Computed values

formula & symmetry & theory & E$_{f}$ [eV atom⁻¹] \\
\hline
GaAl4N5 & R3m & PET-OMat-S (machine-learned potential) & -1.26 \\
In$_{2}$CuAg & #156 & MACE-MPA-0 (machine-learned potential) & 0.13 \\